Simulation summary

When MnNi3H (Pm-3m, no. 221) is calculated with r2SCAN, the maximum on-site magnetic moment is 3.78 Bohr magnetons, the net magnetization is 1.30 T, the modulus of the electron spin polarization P(EF) is 54 % and the energy of the lowest non-ferromagnetic order relative to the ferromagnetic state is 58 meV per magnetic atom.